DFT results

According to SCAN, Mg3ZnSTe3 [Pmm2] (remark: doubtful: it includes the strain energy of another functional's geometry) has a ΔH_mix relative to Mg4STe3 (Pmm2) and Zn4STe3 (Pmm2) of -15.54 meV atom⁻¹.